With r2SCAN with HSE06 band edges, we obtain for a bismuth-on-rubidium antisite defect (Bi_Rb) in monoclinic RbBiCr4O14 (space group P21/c) (reservoirs: phases into which the host would decompose) (remark: further charges may be stable) a formation energy with Fermi level in mid gap of 0.41 eV.
Calculations on Sb on Sn's site in Bi3InSn2Se8 (space group C2/m) (in the growth that favours it most) with r2SCAN+rVV10 with HSE06 band edges yield a formation energy with Fermi level in mid gap of -0.17 eV.
With HSE06, we obtain for zirconium-site aluminum (Al_Zr) in orthorhombic-I zirconium oxide (space group Pbca) a transition level above valence band (+2/+1) of 0.96 eV, a transition level below conduction band (+2/+1) of 4.42 eV, a transition level above valence band (+1/-1) of 1.56 eV and a transition level below conduction band (+1/-1) of 3.82 eV.
With HSE06, we obtain for a Gd2S3-type yttrium(III) oxide(100) slab (top layer O, then 2 O, from the bulk band edges) an ionization energy of 7.11 eV.